Calculated properties

crystal & symmetry & case & method & strain normal to the (0001) plane [%] \\
\hline
ScAl5N6 & #156 & -1.5% biaxial strain in the (0001) plane & r2SCAN meta-GGA & 0.936 \\
CdPbF6 & #148 & +1.5% biaxial strain in the (0001) plane & r2SCAN meta-GGA & -1.148 \\
SnGeSeTe & #160 & -3% biaxial strain in the (0001) plane & r2SCAN meta-GGA & 5.444 \\
Cu2SnCl6 & #146 & -3% biaxial strain in the (0001) plane & r2SCAN+D3(BJ) & 1.592 \\
TiZrTaSe6 & P3m1 & +0.75% biaxial strain in the (0001) plane & r2SCAN+rVV10 & -0.374 \\
ordered Si0.5Sn0.5 & #186 & -1.5% biaxial strain in the (0001) plane & HSE06 hybrid DFT & 0.627 \\
Mg2PbS3 & #164 & +1% biaxial strain in the (0001) plane & r2SCAN meta-GGA & -0.668 \\
Ga2Al3N5 & R3m & -1.2% biaxial strain in the (0001) plane & r2SCAN meta-GGA & 0.466 \\
GaAl5PAs5 & P3m1 & +1.2% biaxial strain in the (0001) plane & r2SCAN meta-GGA & -0.487 \\
ilmenite-type ZnTiO3 & R-3 & -1.2% biaxial strain in the (0001) plane & r2SCAN meta-GGA & 1.035 \\
LaTiTaO6 & #163 & -0.5% biaxial strain in the (0001) plane & r2SCAN meta-GGA & 0.563 \\
PbBrI & #166 & -2% biaxial strain in the (0001) plane & HSE06+D3 & 2.137 \\
In2Ga2STe3 & #156 & -1.5% biaxial strain in the (0001) plane & r2SCAN+D3(BJ) & 0.910 \\
ordered Mg0.125Zn0.875O & #156 & -3% biaxial strain in the (0001) plane & r2SCAN meta-GGA & 2.940 \\
Ca3Sb2S4Te2 & R-3m & -1.5% biaxial strain in the (0001) plane & r2SCAN+D3(BJ) & 1.256 \\
Ge6SiC & #156 & -0.75% biaxial strain in the (0001) plane & r2SCAN meta-GGA & 0.241 \\